| compound | case | method | remark | result |
|---|---|---|---|---|
| β-Si3N4(0001) with 6.0 NH2 and 6.0 NH per nm² | N atom (in BClH3N2; bonded to 2 H and N; donating an H bond to N) of the adsorbed product of the step N-BCl2* + N2H4 → N-BCl(NHNH2)* + HCl (earlier: BCl3 binds at N-H and loses Cl as HCl), coverage 0.67 per nm² | PBEsol ΔSCF on r2SCAN+rVV10 geometries | its lab check passed, but had no case like this; the product may have lower forms | core-level N 1s binding energy (from the vacuum level of the adsorbate-free surface, calibrated to one measured line) 403.47 eV; core-level N 1s binding-energy shift (relative to the substrate's own line) 2.92 eV |
| pristine monoclinic HfO2(-111) | N atom (in C6H18N3Zr; bonded to 2 C and Zr) of the adsorbed product of the step Zr(NMe2)4 → Zr(NMe2)3* + NMe2*, areal coverage of 0.76 per square nanometer | PBEsol ΔSCF on r2SCAN+rVV10 geometries | its lab check passed, but had no case like this; the product may have lower forms | core-level N 1s binding energy (from the vacuum level of the adsorbate-free surface, calibrated to one measured line) 403.23 eV |